First-principles data

According to rev-vdW-DF2, Mo(NH2)(CO)4 adsorbed on Mo/N-terminated β-Mo2N(001) has a d(Mo_ads–N_surf), shortest of 2.18 Å, a minimum Mo(ads)-Mo(surf) bond distance of 2.73 Å, a d(C_ads–Mo_surf), shortest of 2.15 Å, a d(O_ads–Mo_surf), shortest of 2.17 Å, a d(N_ads–Mo_surf), shortest of 2.19 Å and a longest intra-adsorbate Mo-C bond length of 2.17 Å.